| Crystal | Symmetry | Functional | Result |
|---|---|---|---|
| HgIn | R-3m | r²SCAN | field gradient Vzz (In) -6.28 ×10²¹ V/m²; field gradient's asymmetry (In) 0.00; quadrupole coupling size (In) 117 MHz; highest NQR line (In) 19.5 MHz |
| Sr₃Au₄Sb₂ | C2/m | r²SCAN+rVV10 | mean Bader basin volume (Sr) 19.1 Å³; mean Bader basin volume (Au) 29.3 Å³; mean Bader basin volume (Sb) 32.8 Å³ |
| WRuAl | Cmcm | r²SCAN | interband ε2 (3 eV) 18; interband ε2 (5 eV) 14 |
| Zr₅NiRu₄ | P4/mmm | r²SCAN | nearest neighbours (Zr–Ni) 2.79 Å; nearest neighbours (Zr–Ru) 2.82 Å |
| HfNbGe | Pnma | r²SCAN | states at the Fermi level per eV per atom of its element (Hf 5d) 0.52; states at the Fermi level per eV per atom of its element (Nb 4d) 0.65; states at the Fermi level per eV per atom of its element (Ge 4s) 0.009; states at the Fermi level per eV per atom of its element (Ge 4p) 0.12 |
| TaVGe | P-62m | r²SCAN | field gradient Vzz (Ta) 12.1 ×10²¹ V/m²; field gradient's asymmetry (Ta) 0.61; quadrupole coupling size (Ta) 931 MHz; highest NQR line (Ta) 192 MHz; field gradient Vzz (V) 2.19 ×10²¹ V/m²; field gradient's asymmetry (V) 0.37 |
| Sc2Pt | Pnma | r²SCAN | unscreened plasma energy of free electrons 2.19 eV; least unscreened plasma energy over polarisations 1.64 eV; lowest plasmon 13.26 eV; plasmonic quality −ε1/ε2 at 633 nm 0.01; sunlight absorbed by an opaque piece 49 %; daylight through a 10 nm film 31 % |
| LiAgNp₂O₂Te₂ | P-4m2 | r²SCAN | net magnetic moment 0.0 μB/atom |
| HgCdAt₄ | P-4m2 | r²SCAN+rVV10 | hole mass (in the ab plane) 0.87 m_e; hole mass (along c) 1.3 m_e |
| Ti2CuZn | P4/mmm | r²SCAN | net magnetic moment 0.0 μB/atom |
| Nb₂Mn₃Pt | R-3m | r²SCAN | states at the Fermi level per eV per atom of its element (Nb 4d) 1.37; states at the Fermi level per eV per atom of its element (Mn 3d) 0.60; states at the Fermi level per eV per atom of its element (Pt 5d) 0.31 |
| YScCS | P63mc | r²SCAN shifted to the HSE06 gap | refractive index at 589 nm (across c) 3.36; refractive index at 589 nm (along c) 3.68 |